First-principles data

Li8ON2 in #166
functional: HSE
magnetization M: 0.00 Bohr magnetons per atom